(100) AgAlGeO4 surface (I-4), a half-occupied layer of O termination above O by r2SCAN meta-GGA → E_surf 1.2 J/m2